First-principles data

Crystal; Space group; Case; Theory; Remark; Formation energy [eV/atom]
C4Ta2TiV; #123; -; SCAN; doubtful: it includes the strain energy of another functional's geometry; -0.71
TiCuAl; I4mm; -; DFT (LDA); -; -0.31
InN2Zr; #123; 1/1 SL; MACE-MPA-0 (machine-learned potential); -; -0.58
CdMgS3Zn; #156; -; DFT (PBEsol); -; -0.93